Calculated properties

## low-density amorphous InGaZnO4 (5.24 g/cm³), O atom (bonded to 1 In, 1 Ga and 1 Zn at 1.84 to 2.18 Å), defect-free, melt-quenched sample 2
HSE06 on r2SCAN geometries results
remark: such values missed their lab check; a learned potential made the glass
quadrupole coupling C_Q of ¹⁷O: -4.53 MHz